With r²SCAN+rVV10, we obtain for wurtzite GaN with Zn on 8.33% of the cation sites and Si on 8.33% of the cation sites ((0001) film at 0% biaxial strain, one quasi-random Ga40Zn4Si4N48 cell, lowest unconstrained path found for polarization reversal in 48 formula units) (remark: not checked against measurements) a switching barrier of 109.3 meV per formula unit.
With r²SCAN+rVV10, we obtain for polar o-ZrO2 co-doped on the cation sublattice with Sc (6.25%) and W (3.12%) (cell relaxed to zero stress, single Zr29Sc2WO64 SQS, all units switched together via the tetragonal structure) (remark: not checked against measurements) a switching barrier of 37.6 meV per formula unit, an energy of the reversed state relative to the start, with the dopants left in place of -1.1 meV per formula unit and a spontaneous polarization (half the charge switched along c) of 53.3 μC/cm².
With r²SCAN+rVV10, we obtain for polar orthorhombic (Pca21) ZrO2 with Sn on 6.25% of the cation sites ((001) film at 0% biaxial strain, one quasi-random Zr30Sn2O64 cell, lowest unconstrained path found for polarization reversal in 32 formula units) (remark: not checked against measurements) a switching barrier of 35.0 meV per formula unit.
Calculations on polar o-ZrO2 co-doped on the cation sublattice with La (6.25%) and Ta (6.25%) (film orientation (001), biaxial strain 0%, one Zr28La2Ta2O64 SQS, switching path: uniform, via Pbcm, oxygen through the cation planes) with DFT (PBEsol) (remark: not checked against measurements) yield a switching barrier of 128.0 meV per formula unit, an energy of the reversed state relative to the start, with the dopants left in place of -0.7 meV per formula unit and a spontaneous polarization (half the charge switched along c) of 67.8 μC/cm².
Calculations on polar Pca2₁ Hf0.5Zr0.5O2 containing Ga on 12.5% of cation sites together with compensating O-site vacancies on 3.12% of O sites (film orientation (001), biaxial strain -2%, one Hf14Zr14Ga4O62 SQS, switching path: uniform, via Pbcm, oxygen through the cation planes) with r²SCAN+rVV10 (remark: not checked against measurements; includes an atom's hop to another site) yield a switching barrier of 115.6 meV per formula unit, an energy of the reversed state relative to the start, with the dopants left in place of 18.6 meV per formula unit and a spontaneous polarization (half the charge switched along c) of 75.1 μC/cm².
With r²SCAN+rVV10, we obtain for polar Pca2₁ Hf0.75Zr0.25O2 containing Sc on 6.25% of cation sites together with compensating O-site vacancies on 1.56% of O sites (mechanically free, single SQS configuration Hf23Zr7Sc2O63, uniform polarization flip, spacer layers turn polar and polar layers turn into spacers) (remark: not checked against measurements; another path to the same state is lower) a switching barrier of 103.9 meV per formula unit.
Calculations on polar o-Hf0.5Zr0.5O2 co-doped on the cation sublattice with La (12.5%) and W (6.25%) (cell relaxed to zero stress, single Hf13Zr13La4W2O64 SQS, all units switched together through Pbcm, oxygen penetrating the cation planes) with r²SCAN+rVV10 (remark: not checked against measurements) yield a switching barrier of 152.7 meV per formula unit, an energy of the reversed state relative to the start, with the dopants left in place of -0.4 meV per formula unit and a spontaneous polarization (half the charge switched along c) of 74.3 μC/cm².
With HSE06 on r²SCAN+rVV10 geometries, we obtain for polar orthorhombic (Pca21) ZrO2 with Ba on 3.12% of the cation sites and Mo on 3.12% of the cation sites (stress-free, one quasi-random Zr30BaMoO64 cell, uniform polarization reversal through the tetragonal structure) (remark: not checked against measurements) a switching barrier of 20.2 meV per formula unit.
Calculations on polar Pca2₁ Hf0.5Zr0.5O2 containing Mg on 6.25% of cation sites together with compensating O-site vacancies on 3.12% of O sites (film orientation (111), biaxial strain 0%, one Hf15Zr15Mg2O62 SQS, switching path: uniform, via Pbcm, oxygen through the cation planes) with DFT (PBEsol) (remark: not checked against measurements) yield a switching barrier of 159.6 meV per formula unit, an energy of the reversed state relative to the start, with the dopants left in place of 17.5 meV per formula unit and a spontaneous polarization (half the charge switched along c) of 68.9 μC/cm².
Calculations on C-doped Pca2₁ Hf0.5Zr0.5O2 with C substituting on 1.56% of the anion sublattice and compensating O vacancies on 1.56% of O sites (cell relaxed to zero stress, single Hf16Zr16CO62 SQS, all units switched together through Pbcm, oxygen penetrating the cation planes) with r²SCAN+rVV10 (remark: not checked against measurements) yield a switching barrier of 173.5 meV per formula unit, an energy of the reversed state relative to the start, with the dopants left in place of -3.8 meV per formula unit and a spontaneous polarization (half the charge switched along c) of 74.0 μC/cm².
With r²SCAN+rVV10, we obtain for polar orthorhombic (Pca21) Hf0.75Zr0.25O2 with Ti on 6.25% of the cation sites (fully relaxed, one Hf23Zr7Ti2O64 SQS, lowest unconstrained polarization switching pathway found for 32 f.u.) (remark: not checked against measurements) a switching barrier of 56.3 meV per formula unit.
Calculations on AlN (wurtzite), Mg content 8.33% and Ti content 8.33% of cation sites ((0001) thin film, in-plane biaxial strain +3%, one Al40Mg4Ti4N48 quasirandom supercell, homogeneous ferroelectric switching along the path through the planar h-BN-like configuration) with DFT (PBEsol) (remark: not checked against measurements) yield a switching barrier of 94.9 meV per formula unit, an energy of the reversed state relative to the start, with the dopants left in place of 4.8 meV per formula unit and a spontaneous polarization (half the charge switched along c) of 110.3 μC/cm².